DFT results

1. Ba<sub>4</sub>SiF<sub>4</sub> in #12: PBEsol theoretical density 4.317 g/cm^3, avg. NN distance r<sub>NN</sub> 2.690 Å, unit-cell parameter a 14.76 Å, unit-cell parameter b 3.995 Å, cell parameter along the c axis 9.964 Å, β (conventional cell) 121.1 deg